Computed values

## amorphous InGaZnO4 of low density (4.75 g/cm³), In atom (bonded to 5 O at 2.04 to 2.27 Å), defect-free, quenched sample 3
r2SCAN with semicore states results
remark: such values missed their lab check, which had only other elements; a learned potential made the glass
quadrupole coupling C_Q of ¹¹⁵In: -139 MHz